First-principles data

Task: estimate the SCAN result for Nb2PtPd3 in Pmm2.
Answer: calculated band gap 0.00 eV

Q: What does PBEsol+DMFT give for FePt in Pmma?
A: The long-time d-shell moment in the paramagnet (maximum over sites) is 2.425 Bohr magnetons and the highest instantaneous on-site magnetic moment of the d electrons is 2.730 Bohr magnetons.

Task: estimate the PBEsol result for Al₂Cr₅CN₂ in R3̄m (moments aligned ferromagnetically).
Answer: formation energy from the elements -0.35 eV/atom

Task: estimate the PBEsol result for ZnTa₂ in Fmmm.
Answer: electronic DOS in a window of about ±0.2 eV centered on the Fermi energy 0.789 states/eV per atom and average electron speed at the Fermi level 4.534 10⁵ m/s

Task: estimate the PBEsol result for manganese diphosphide in P6/mmm (remark: not the ground state).
Answer: electronic DOS in a window of about ±0.4 eV centered on the Fermi energy 0.838 states/eV per atom and largest atomic spin magnetic moment 2.809 Bohr magnetons

Task: estimate the PET-MAD-S 1.6 (machine-learned potential) result for ZnHgCd₂Te₄ in Cm.
Answer: isotropic shear modulus μ (Hill approximation) 14.87 GPa, E_Hill 39.72 GPa, Voigt-Reuss-Hill Poisson ratio ν_VRH 0.336, longitudinal sound speed in the polycrystalline material 3.113 km s⁻¹, transverse wave speed cT in a polycrystalline solid 1.548 km s⁻¹ and Debye characteristic temperature from elastic data 160.4 K

Task: estimate the PBEsol result for Al₂CoCu₂Nb in Pmma (+2% uniaxial strain parallel to [010]).
Answer: calculated band gap 0.00 eV

Q: What does PBEsol give for manganese disulfide in Fd3̄m (lattice parameters set to TiS₂ values)?
A: The electronic DOS in a window of about ±0.4 eV centered on the Fermi energy is 0.335 states/eV per atom, the spin polarization P close to the Fermi level is -17.37 % and the largest atomic spin magnetic moment is 2.857 Bohr magnetons.
In experiments on unstrained MnS2 (pyrite, Pa-3), the ordered moment is 5 μB (for Mn).

Q: What does SevenNet-l3i5 (machine-learned potential) give for Al₃Ga₂NAs₄ in R3m?
A: The softest optical mode frequency at q = 0 (negative if unstable) is -175.8 cm⁻¹.

Q: What does r²SCAN give for Sc4IrNi2Zn in R-3m?
A: The a-axis length is 4.541 Å, the c lattice constant is 22.38 Å, the ρ_calc is 6.914 g cm⁻³, the average nearest-neighbor distance is 2.750 Å, the shortest Sc–X distance (X in the first shell) is 2.738 Å and the distance from scandium to the furthest atom in its first coordination sphere is 3.289 Å.

Task: estimate the TPSS result for zincblende beryllium sulfide (-1% biaxial strain parallel to (001)).
Answer: calculated band gap 3.14 eV
As measured, unstrained BeS (F-43m) has a band gap of 5.5 eV.

Q: What does r²SCAN give for InPbCsBr₅Cl in P1 (pressure: 1.5 GPa)?
A: The calculated band gap is 2.97 eV.